DFT results

According to r²SCAN, O vacancy in the vicinity of the a-InGaZnO4/a-SiO2 interface (at a depth of 0.8 Å in amorphous InGaZnO4 from interface 1) (remark: one site in one model; one charge is only metastable; a lower structure may be missing; the same calculation in HSE06 missed its lab check) has a thermodynamic transition level ε(+2/+1) relative to the valence band maximum of amorphous InGaZnO4 of 2.67 eV.